Nb2W2O11 [R-3m], sheet, 2 layers
functional: r2SCAN+D3(BJ)
conduction band minimum below the vacuum level: 6.52 eV

trigonal KRhSe<sub>2</sub> [#164], (10-10) face, t<sub>film</sub> = 13.2 Å
functional: r2SCAN meta-GGA
conduction band minimum below the vacuum level: 3.26 eV

hexagonal RbNiBr<sub>3</sub> [#194], (10-10) face, t<sub>film</sub> = 12.5 Å
functional: DFT (PBEsol)
remark: not the ground state
conduction band minimum below the vacuum level: 4.04 eV

triclinic ordered In<sub>0.5</sub>Al<sub>0.5</sub>Se [#2], (010) face, t<sub>film</sub> = 15.1 Å
functional: DFT-LDA
conduction band minimum below the vacuum level: 4.25 eV

orthorhombic ordered Cd<sub>0.5</sub>Zn<sub>0.5</sub>S [#33], (100) face, t<sub>film</sub> = 10.2 Å
functional: HISS
conduction band minimum below the vacuum level: 3.66 eV

Cs4RuO4 [C2/m], (010) surface, 13.2 Å film
functional: DFT-LDA
conduction band minimum below the vacuum level: 2.42 eV

tetragonal Sr<sub>2</sub>MnO<sub>3</sub>F [#129], (100) face, t<sub>film</sub> = 7.6 Å
functional: optB88-vdW
remark: not the ground state
conduction band minimum below the vacuum level: 3.27 eV

tetragonal Zr<sub>2</sub>PtGe<sub>2</sub> [#127], (100) face, t<sub>film</sub> = 6.5 Å
functional: HISS
conduction band minimum below the vacuum level: 3.36 eV

monoclinic PoHgSe<sub>2</sub> [#12], free-standing 2D crystal, 2-layer-thick film
functional: HSEsol
conduction band minimum below the vacuum level: 4.04 eV

orthorhombic Ca<sub>4</sub>AgCuN<sub>2</sub> [#38], (010) face, t<sub>film</sub> = 3.5 Å
functional: r2SCAN meta-GGA
conduction band minimum below the vacuum level: 2.08 eV

ZrSnS4 [C2/c], sheet, 1 layer
functional: TM
conduction band minimum below the vacuum level: 5.62 eV

InAlSbAs [P3m1], (11-20) surface, 13.0 Å film
functional: HISS
conduction band minimum below the vacuum level: 3.87 eV

tetragonal Mg<sub>2</sub>CdZn<sub>2</sub>S<sub>5</sub> [#119], (100) face, t<sub>film</sub> = 7.8 Å
functional: HSE06 hybrid DFT
conduction band minimum below the vacuum level: 3.33 eV

trigonal SrMg<sub>2</sub>P<sub>2</sub>O<sub>8</sub> [#147], (10-11) face, t<sub>film</sub> = 7.8 Å
functional: rMS-RPBEl
conduction band minimum below the vacuum level: 1.32 eV

trigonal NaLi<sub>2</sub>LaP<sub>2</sub> [#164], (11-20) face, t<sub>film</sub> = 4.3 Å
functional: HSE06 hybrid DFT
conduction band minimum below the vacuum level: 2.17 eV

SrGaSiH [P3m1], (11-20) surface, 8.3 Å film
functional: TASK
conduction band minimum below the vacuum level: 2.85 eV